Simulation summary

We ran revTPSS on V_Cu^{×} (5-fold site) in SrCu2Sb2 (space group P4/nmm) (30-atom supercell, elemental reference states) (remark: doubtful: it includes the strain energy of another functional's geometry) and found that its ΔEf is 0.08 eV.
When Mg_i^{×} in MgCdTe2 (space group P3m1) (36-atom supercell, elemental reference states) is calculated with PBEsol, the ΔEf is 0.61 eV.